Task: estimate the PBE+D3(BJ) result for Cu2WS4 in P-42m.
Answer: energy of formation -0.46 eV per atom

Task: estimate the SevenNet-0+D3(BJ) (machine-learned potential) result for a 2D slab of Sn<sub>3</sub>S<sub>2</sub>Se<sub>4</sub> in Cm (1-layer slab).
Answer: cleavage energy 0.31 J/m²

Q: What does PBE0@PBE give for V<sub>S</sub><sup>0</sup> (site 4 of 6) in cadmium zinc sulfide CdZn<sub>2</sub>S<sub>3</sub> in P3m1 (simulation box of 36 atoms)?
A: The computed widest gap near the Fermi level is 2.980 eV and the computed gap between filled and empty levels is 2.980 eV.

Q: What does r2SCAN meta-GGA give for the (11-20) facet of Au<sub>6</sub>Cu intermetallic in R-3m (7.3 Å thick film) (remark: doubtful)?
A: The density of states within about 0.2 eV of the Fermi level is 0.305 states/eV per atom.